{"compound": "O vacancy in the vicinity of the a-SiO2/a-ZrO2 interface", "system": "3-coordinated site (all Zr) in amorphous ZrO2, 2.0 Å away from interface 2", "method": "HSE06", "remark": "one site in one model; a metastable level; the glass itself may hold the carrier; not converged with the cell's size; this method missed its lab check; includes rebonding", "vertical transition level relative to the a-ZrO2 valence band maximum, q = 0 → +1 [eV]": 3.28, "Franck-Condon relaxation energy in charge state +1 after the vertical transition from 0 [eV]": 1.26, "total mass-weighted displacement, +1/0 [amu^½ Å]": 6.0}